First-principles data

r²SCAN + harmonic transition-state theory predicts that normal O site near the interface of an amorphous HfO2 film on amorphous In3GaZn2O8 (3.4 Å into the amorphous HfO2 from interface 2, total charge +1, reaction: O-H → H on another O, sought towards the channel's middle) (remark: one path at one site in one model; the products have a lower arrangement; only H's modes are counted; no tunnelling; not checked against measurements) has a reverse H/D kinetic isotope effect at 125 °C of 3.4 and a reverse H/D kinetic isotope effect at 400 °C of 2.3. r²SCAN + harmonic transition-state theory gives missing O atom near the interface of amorphous SiO2 with amorphous InGaZnO4 (0.8 Å into the amorphous InGaZnO4 from interface 1, total charge +2, reaction: among the atoms of H in the O vacancy + H on a nearby anion, a step that breaks In-O, Zn-O, Zn-O, O-H and Si-H and forms Ga-O, In-O, Zn-O, O-H and Si-H) (remark: one path at one site in one model; a more direct path may be much lower; more than one step, with one saddle converged; only H's modes are counted; no tunnelling; not checked against measurements) a reverse H/D kinetic isotope effect at 125 °C of 1.3 and a reverse H/D kinetic isotope effect at 400 °C of 1.3. r²SCAN + harmonic transition-state theory predicts that a regular Si-O bond near the interface of SiO2 on the polar faces of GaN (1.3 Å into the amorphous SiO2 from interface 1, the Ga face, (0001), of GaN against SiO2, total charge 0, reaction: Si-O + H2O → Si-OH + H-O) (remark: one path at one site in one model; an end point may not be fully relaxed; more than one step, with one saddle converged; the products have a lower arrangement; only H's modes are counted, with one too many at the saddle; no tunnelling; not checked against measurements) has a reverse H/D kinetic isotope effect at 125 °C of 0.9 and a reverse H/D kinetic isotope effect at 400 °C of 0.9. r²SCAN + harmonic transition-state theory gives a Si dangling bond backed by three Si atoms near the interface of SiO2 on Si0.75Ge0.25(001) under strain to Si (0.8 Å into the Si0.75Ge0.25 from interface 2, total charge +1, reaction: Si-H + H in a bond of the channel → bare Si + H2) (remark: one path at one site in one model; only H's modes are counted; no tunnelling; the same calculation in HSE06 missed its lab check) a reverse H/D kinetic isotope effect at 125 °C of 2.2 and a reverse H/D kinetic isotope effect at 400 °C of 2.0. r²SCAN+rVV10 + harmonic transition-state theory gives an O vacancy near the interface of a-SiO2 on ML MoS2 (2.5 Å into the amorphous SiO2 from interface 1, total charge +1, reaction: Si-H-Si → Si-Si + H on a nearby anion) (remark: one path at one site in one model; may include a change elsewhere in the stack; the products have a lower arrangement; only H's modes are counted; no tunnelling; not checked against measurements) a reverse H/D kinetic isotope effect at 125 °C of 3.6 and a reverse H/D kinetic isotope effect at 400 °C of 2.3. r²SCAN + harmonic transition-state theory gives a three-coordinated Si dangling-bond site (all three neighbours Si) near the interface of HfO2/SiO2 on a Si(001) substrate (0.6 Å into the Si from interface 4, the lower (001) face of Si against SiO2, total charge 0, reaction: Si• + HF → Si-F + H) (remark: one path at one site in one model; the released atom ends up bonded, not free; only H's modes are counted; no tunnelling; not checked against measurements) a reverse H/D kinetic isotope effect at 125 °C of 1.8 and a reverse H/D kinetic isotope effect at 400 °C of 1.6. r²SCAN + harmonic transition-state theory gives normal O site near the interface of an amorphous HfO2 film on amorphous InGa3Zn2O8 (5.8 Å into the amorphous HfO2 from interface 1, total charge +1, reaction: O-H → H on another O, sought towards the channel's middle) (remark: one path at one site in one model; only H's modes are counted; no tunnelling; not checked against measurements) a reverse H/D kinetic isotope effect at 125 °C of 3.6 and a reverse H/D kinetic isotope effect at 400 °C of 2.4. r²SCAN + harmonic transition-state theory gives a Si dangling bond (backed by two Si and one Ge, a model of the Pb1 centre) near the interface of SiO2 on Si0.5Ge0.5(001) coherently strained to Si (1.0 Å into the Si0.5Ge0.5 from interface 1, total charge +1, reaction: Si-H → bare Si + H in a nearby bond) (remark: one path at one site in one model; only H's modes are counted; no tunnelling; the same calculation in HSE06 missed its lab check) a reverse H/D kinetic isotope effect at 125 °C of 1.8 and a reverse H/D kinetic isotope effect at 400 °C of 1.6.